First-principles data

Stillinger-Weber (force field) predicts that CdHgTe2 (P-4m2) (+2% uniaxial strain along [100]) has a total energy per atom referenced to zero strain of 1.953 meV atom⁻¹ and a σ (uniaxial, tension positive) of 0.925 GPa.
GFN1-xTB (tight binding) predicts that trigonal ordered MoS₁.₅Se₀.₅ (P3m1, no. 156) (+3.6% strain along the [112̄0] axis, no transverse cell relaxation) (remark: doubtful: it relaxed to a cell whose proportions differ from the given one's by over 8%) has a total energy per atom referenced to zero strain of 9.870 meV atom⁻¹ and a σ (uniaxial, tension positive) of 4.546 GPa.
Buckingham (force field) gives TiO₂(B) (C2/m, no. 12) (biaxially strained by -1% in the (001) plane) a total energy per atom referenced to zero strain of 2.946 meV atom⁻¹ and an average of the two in-plane principal stresses (tension taken as positive) of -4.036 GPa.
WC predicts that tetragonal SrLaGaO₄ (I4mm, no. 107) (+2% strain along the [110] axis, no transverse cell relaxation) has a total energy per atom referenced to zero strain of 3.931 meV atom⁻¹ and a σ (uniaxial, tension positive) of 4.596 GPa.
CHGNet 0.3.0 (machine-learned potential) gives orthorhombic TlCu₂TaS₄ (Ama2, no. 40) (biaxially strained by +1.2% in the (001) plane) a total energy per atom referenced to zero strain of 0.605 meV atom⁻¹ and an average of the two in-plane principal stresses (tension taken as positive) of 0.298 GPa.
PET-OMat-S+D3(BJ) (machine-learned potential) predicts that cubic Rb₂NiF₆ (Fm3̄m, no. 225) (+3% equibiaxial strain in (001), other strain components zero) has a total energy per atom referenced to zero strain of 4.161 meV atom⁻¹ and an average of the two in-plane principal stresses (tension taken as positive) of 1.232 GPa.
PET-MAD-S 1.6 (machine-learned potential) predicts that monoclinic ordered Si₀.₅Ge₀.₁₂₅Sn₀.₃₇₅ (P2, no. 3) (uniaxial strain ε = +2% along [010]) has a total energy per atom referenced to zero strain of 2.190 meV atom⁻¹ and a σ (uniaxial, tension positive) of 1.386 GPa.
r²SCAN gives monoclinic ordered Sn₀.₅₆₂₅Si₀.₄₃₇₅ (Cm, no. 8) (biaxially strained by +1.2% in the (001) plane) a total energy per atom referenced to zero strain of 2.551 meV atom⁻¹ and an average of the two in-plane principal stresses (tension taken as positive) of 1.191 GPa.
PET-OMat-S (machine-learned potential) predicts that CuAu-ordered GaSb₀.₅As₀.₅ (P4̄m2, no. 115) (+1% equibiaxial strain in (001), other strain components zero) has a total energy per atom referenced to zero strain of 1.920 meV atom⁻¹ and an average of the two in-plane principal stresses (tension taken as positive) of 1.112 GPa.
GFN1-xTB (tight binding) predicts that trigonal ordered Si₀.₅Ge₀.₅ (P3m1, no. 156) (biaxially strained by +1% in the (0001) plane) has a total energy per atom referenced to zero strain of 2.274 meV atom⁻¹ and an average of the two in-plane principal stresses (tension taken as positive) of 1.565 GPa.
GGA-PBEsol predicts that ScGaN2 (P4/mmm) (-2.4% uniaxial strain along [100], other dimensions held) has a total energy per atom referenced to zero strain of 8.760 meV atom⁻¹ and a σ (uniaxial, tension positive) of -11.22 GPa.
SevenNet-0 (machine-learned potential) gives tetragonal La₂AlNiO₆ (P4/mmm, no. 123) (biaxially strained by -1% in the (001) plane) a total energy per atom referenced to zero strain of 2.221 meV atom⁻¹ and an average of the two in-plane principal stresses (tension taken as positive) of -3.173 GPa.
Stillinger-Weber (force field) gives trigonal ordered Cd₀.₂₅Zn₀.₇₅S₀.₆₂₅Se₀.₃₇₅ (P3m1, no. 156) (+1.5% equibiaxial strain in (112̄0), other strain components zero) a total energy per atom referenced to zero strain of 5.320 meV atom⁻¹ and an average of the two in-plane principal stresses (tension taken as positive) of 2.453 GPa.
PET-MAD-S 1.6+D3(BJ) (machine-learned potential) predicts that a sheet of SnSSe (+2.4% biaxial strain in its plane) has a total energy per atom referenced to zero strain of 12.81 meV atom⁻¹ and a mean in-plane stress (σ_xx + σ_yy)/2 (negative in compression) of 2.014 N/m.
GGA-PBE predicts that orthorhombic NbRu₃O₈ (Cmmm, no. 65) (+2% equibiaxial strain in (100), other strain components zero) (remark: doubtful) has a total energy per atom referenced to zero strain of 14.46 meV atom⁻¹.
PBE+D3(BJ) predicts that trigonal ordered BiTe₀.₅Se₀.₅ (P3m1, no. 156) (biaxially strained by +2.25% in the (0001) plane) has a total energy per atom referenced to zero strain of 6.371 meV atom⁻¹ and an average of the two in-plane principal stresses (tension taken as positive) of 1.490 GPa.